Formula; Space group; Functional; Result
STF-type SiO2 at 320 K and 6 bar; -; PBE-D3(BJ); energy with respect to the quartz polymorph 10.8 kJ/mol per T
ZrO2: monoclinic ZrO2 with 1 Cl, 1 Nb and 1 O added, and 1 Zr removed, structure 04587a; -; our DFT code (PBEsol); E − E_initial 1.09 eV
Nb2HSe4; Pmma; r2SCAN; "mass density 5.88 g cm⁻³; E_compound − E_competing phases -72 meV/atom; cohesive energy 4.55 eV/atom; density of states at the Fermi energy 0.19 per eV per atom"
Ge primary knock-on atom in GaN strained by +2%; -; VASP (LDA); "minimum electron kinetic energy for displacement (E_min) 528 keV; Frenkel energy 11.2 eV; energy barrier to the displaced atom's return 0.904 eV; relaxation volume of the pair 19.2 Å3"